Q: What does r2SCAN give for K2SnS2O8 (R-3m)?
A: The rigidity modulus is 24 GPa and the Young's modulus is 61 GPa.